DFT results

r²SCAN run on (114)-oriented Ag₂MgGeTe₄ surface (space group I-4) finished: E_surf = 0.34 J/m²
DD-r2SCANH with spin-orbit coupling run on ordered Cd₀.₈Zn₀.₂S (space group P6₃mc) finished: calculated energy gap = 2.77 eV